First-principles data

## Y_i in amorphous Ta3N5, defect charge +3, E_F at mid-gap, mean over cells (lowest-energy site in each)
r2SCAN+rVV10 on r2SCAN geometries results
remark: not checked against measurements; a learned potential made the glass
solution energy referenced to bulk Y: -6.55 eV
solution energy with a gas-phase Y atom as reference: -10.88 eV

## single Ni impurity atom in a borosilicate glass of composition four B to 15 Si, defect charge -1, E_F at mid-gap, mean over cells (lowest-energy site in each)
DD-PBE0 on r2SCAN geometries results
remark: not checked against measurements; the glass is a bond-switching model
solution energy with a gas-phase Ni atom as reference: 1.93 eV

## IrO2 (P42/mnm, no. 136), Mg substitutional on Ir, Δμ_i ≤ 0 and vacancy E_f ≥ 0 as the only bounds on the rich limits, no limits from other compounds
r2SCAN meta-GGA results
remark: not checked against measurements
heat of solution of bulk magnesium at the Ir-rich limit: -3.88 eV
heat of solution of bulk magnesium at the O-rich limit: -6.74 eV

## Ti2CN (I41/amd, no. 141), interstitial O atom, most stable site, O takes a site of N and pushes that atom out, O next to 6 Ti and 1 C, one N atom moved from its own site to a site of C, host C displaced off the lattice sites, O taken from O2 gas
r2SCAN+rVV10 on rescaled r2SCAN geometries results
remark: not checked against measurements; the lowest interstitial has a host atom off its site, which may take a high barrier to reach; in the undisturbed crystal it would dissolve less, bind to vacancies much more strongly and perhaps move faster
solution energy E_sol excluding zero-point energy: 0.67 eV
E_sol incl. r2SCAN ZPE: 0.69 eV

## Ag (Fm-3m), Sc on Ag's site
r2SCAN meta-GGA results
remark: not checked against measurements
solution energy of Sc relative to bulk Sc: -0.53 eV

## Ca_i in amorphous Zn2SiO4, defect charge +2, E_F at mid-gap, mean over cells (lowest-energy site in each)
r2SCAN+rVV10 on r2SCAN geometries results
remark: not checked against measurements; a learned potential made the glass
solution energy referenced to bulk Ca: -5.64 eV
solution energy with a gas-phase Ca atom as reference: -7.88 eV

## extra Ir atom in organosilicate glass (SiCOH) whose bridges are one-quarter CH2, defect charge +1, E_F at mid-gap, mean over cells (lowest-energy site in each)
DD-PBE0 on r2SCAN geometries results
remark: not checked against measurements; the glass is a bond-switching model
solution energy with a gas-phase Ir atom as reference: -1.96 eV

## amorphous InGaZnO4 network, one Ne atom, energetically preferred site in one glass model, centered 1.12 Å from the nearest atom of the unperturbed network, closest approach Ne–O at 2.58 Å
PBE0-D3(BJ) on r2SCAN+rVV10 geometries results
remark: not checked against measurements; a learned potential made the glass; bonds of the glass change
E_sol (vs. free gas, < 0 if bound): 0.63 eV

## ZrSi2 (Cmcm), B trapped at a vacancy of Zr, B next to 3 Si and 1 Zr, host Si displaced off the lattice sites, including the vacancy's formation, B taken from α-rhombohedral B, removed Zr referred to the pure element
PBEsol on rescaled r2SCAN geometries results
remark: not checked against measurements
solution energy E_sol excluding zero-point energy: 4.50 eV

## Y_i in amorphous AlN, defect charge +3, E_F at mid-gap, mean over cells (lowest-energy site in each)
PBEsol on r2SCAN geometries results
remark: not checked against measurements; a learned potential made the glass
solution energy referenced to bulk Y: -0.20 eV
solution energy with a gas-phase Y atom as reference: -4.81 eV

## Ta2C (P-3m1, no. 164), Ge substitutional on Ta
r2SCAN meta-GGA results
remark: not checked against measurements
heat of solution of germanium (references: bulk Ge and bulk Ta): 3.53 eV

## RuSi (Pm-3m, no. 221), Na substitutional on Ru
RPBE on r2SCAN geometries results
remark: not checked against measurements
heat of solution of sodium (references: bulk Na and bulk Ru): 4.07 eV

## HfB2 (P6/mmm, no. 191), Ag substitutional on B
r2SCAN meta-GGA results
remark: not checked against measurements; may not be converged with the cell's size
heat of solution of silver (references: bulk Ag and bulk B): 6.03 eV

## Ta (P42/mnm, no. 136), H bound to a monovacancy, most stable inequivalent Ta site, H coordinated by 4 Ta, vacancy formation included, μ_H from H2 gas
r2SCAN+rVV10 on rescaled r2SCAN geometries results
remark: not checked against measurements
solution energy E_sol excluding zero-point energy: 2.38 eV
E_sol incl. r2SCAN ZPE: 2.41 eV

## NiSi2 (Fm-3m, no. 225), Hf substitutional on Ni
optB86b-vdW on r2SCAN geometries results
remark: not checked against measurements
heat of solution of hafnium (references: bulk Hf and bulk Ni): 3.02 eV

## Ti2N (P42/mnm, no. 136), interstitial Cr atom
optB86b-vdW on r2SCAN geometries results
remark: not checked against measurements
solution energy of Cr relative to bulk Cr: 4.28 eV

## Y_i in amorphous W2C, initial guess: largest voids, structure relaxed, mean across sites
RPBE on r2SCAN geometries results
remark: not checked against measurements; a learned potential made the glass
solution energy referenced to bulk Y: 0.35 eV

## TiN (Fm-3m, no. 225), Hf substitutional on Ti
r2SCAN meta-GGA results
remark: not checked against measurements
heat of solution of hafnium (references: bulk Hf and bulk Ti): 0.39 eV

## NbB2 (P6/mmm, no. 191), W substitutional on Nb
PBEsol on r2SCAN geometries results
remark: not checked against measurements
heat of solution of tungsten (references: bulk W and bulk Nb): 1.93 eV

## amorphous SiOCN with 11% H and one added Ir atom, defect charge +2, E_F at mid-gap, mean over cells (lowest-energy site in each)
r2SCAN+rVV10 on r2SCAN geometries results
remark: not checked against measurements; the glass is a bond-switching model
solution energy referenced to bulk Ir: 6.33 eV
solution energy with a gas-phase Ir atom as reference: -1.24 eV

## PtAl2 (Fm-3m, no. 225), B bound to the Pt vacancy, B coordination: 8 Al, incl. E_f(V_Pt) vs. elemental Pt, B source: B2H6, H2 released
r2SCAN+rVV10 on rescaled r2SCAN geometries results
remark: not checked against measurements
solution energy E_sol excluding zero-point energy: 2.67 eV
E_sol incl. r2SCAN ZPE: 2.30 eV

## one Ga atom inserted into a silicon-rich a-SiN:H network containing 13% hydrogen, defect charge +1, E_F at mid-gap, mean over cells (lowest-energy site in each)
DD-PBE0 on r2SCAN geometries results
remark: not checked against measurements; the glass is a bond-switching model
solution energy with a gas-phase Ga atom as reference: -1.32 eV

## RhSi (Pnma, no. 62), Ni substitutional on Si
r2SCAN meta-GGA results
remark: not checked against measurements
heat of solution of nickel (references: bulk Ni and bulk Si): 2.67 eV

## V2N (P-31m, no. 162), Fe substitutional on vanadium
RPBE on r2SCAN geometries results
remark: not checked against measurements
heat of solution of iron (references: bulk Fe and bulk V): 1.64 eV